Calculated properties

BEEF-vdW run on CGe2Si2Zr (Imm2, #44) (remark: doubtful) finished: DOS within ~0.2 eV of EF = 0.365 states/eV per atom
r²SCAN run on TaRhNiLi (I-4m2) finished: DOS within ~0.2 eV of EF = 0.413 states/eV per atom, average Fermi velocity = 4.809 10⁵ m/s
HSE run on AlCaLaPt (R3m, #160) finished: DOS within ~0.2 eV of EF = 0.773 states/eV per atom
GGA-PBEsol run on Cr3FeMo2 (R-3m, #166), pressurized to 12 GPa finished: DOS within ~0.2 eV of EF = 1.387 states/eV per atom